When a 2D sheet of Bi5S4SbTe5 (space group Cm) (1L nanosheet) is calculated with HSE06+D3(BJ) (remark: doubtful: it includes the strain energy of another functional's geometry), the formation energy is -0.18 eV per atom.
We ran r2SCAN meta-GGA on Bi replacing Mg in NiAs-type magnesium telluride (1 in every 24 substituted) and found that its theoretical widest gap near the Fermi level is 1.629 eV and its theoretical gap between filled and empty levels is 0.000 eV. As measured, undoped MgTe (phase not stated) has a band gap of 3.49 eV.